Formula; Symmetry; Case; Functional; Remark; Result
HZO; Pc, #7; antimony at the hafnium position, net magnetization 0 μB (q = +1), 1 μB (q = 0); DD-r2SCAN; one charge is never the lowest (negative U); "(+1/0) CTL above the VBM 4.05 eV; (+1/0) CTL below the CBM 2.28 eV"
4H-silicon carbide; -; arsenic–nitrogen complex (As_Si–N_i), ground-state structure at each charge state q; HSE06 hybrid DFT; "the pair may not be bound; not checked against measurements"; "(+2/+1) CTL above the VBM 0.18 eV; pressure derivative of the (+2/+1) level position above the valence-band maximum 3 meV/GPa; d(E_C − E_T)/dp, +2/+1 level 0 meV/GPa"